Computed values

K$_{2}$CuAuO$_{4}$ (Amm2) by r²SCAN → average electron effective mass 1.46 m0